r2SCAN+rVV10 with HSE06 band edges gives LaRh2(100)/Cu2ZnSnS4(100) (remark: this method failed a lab check: a barrier's change between two metals on one substrate) an n-type barrier height of 0.499 eV and a p-type barrier height of 0.831 eV.
r2SCAN+rVV10 with HSE06 band edges predicts that Mo(110)/Cu3TaS4(110) (remark: this method failed a lab check: a barrier's change between two metals on one substrate) has an n-type barrier height of 1.34 eV and a p-type barrier height of 1.51 eV.
r2SCAN+rVV10 with HSE06 band edges predicts that Cu(100)/PrN(100) (remark: this method failed a lab check: a barrier's change between two metals on one substrate; 4f levels left out) has an n-type barrier height of -0.361 eV and a p-type barrier height of 0.779 eV.
r2SCAN+rVV10 with HSE06 band edges gives P63/mmc Ti2InN(0001) on Pnma SrCaSn(100) (remark: this method failed a lab check: a barrier's change between two metals on one substrate) an n-type barrier height of 0.455 eV and a p-type barrier height of 0.164 eV.